Calculated properties

Ca3Al3NbSi2O14 [P321] by r2SCAN -> total magnetic moment per atom 0.00 μB per atom